Crystal & System & Theory & Remark & Quadrupole coupling C_Q of ¹⁷O [MHz] \\
\hline
melt-quenched amorphous InGaZnO₄ (quench rate 270 K/ps) & O atom (bonded to 1 Ga and 3 Zn; 2.78 Å from the defect) at interstitial H (charge -1; as H on metal; nearest metals Zn at 1.6 Å, Zn at 1.8 Å, In at 2.7 Å, Zn at 3.2 Å and Zn at 3.6 Å) & HSE06 on r²SCAN geometries & such values missed their lab check; a learned potential made the glass; the structure isn't a minimum in HSE06; usually not the lowest form at this charge & -1.62 \\